formula  symmetry  functional  result
KLuGeS3  P21/m  r²SCAN+rVV10  shortest Ge–S bond length 2.31 Å; shortest Lu–S bond length 2.63 Å; shortest K–S bond length 3.17 Å
C8H24Br3N4O4Pd  C2, no. 5  r²SCAN+rVV10  visible light transmittance of a 10 nm film 97 %; spectral extent of optical hyperbolicity 1.56 eV; ⟨ε_2^inter⟩ (800–2500 nm) 0.02
CrU2S6  P21/c, no. 14  r2SCAN  total DOS at the Fermi energy calculated with SOC 0.42 per eV per atom
CsZnPO4  Pnma  r2SCAN  n-type DOS effective mass 0.44 m_0; N_c at 300 K 7.4e+18 cm⁻³; energy distance from the lowest conduction band to the next 1.47 eV; effective hole mass 4.7 m_0; DOS effective mass m*_DOS (holes) 9.1 m_0; valence-band effective DOS at 300 K 6.8e+20 cm⁻³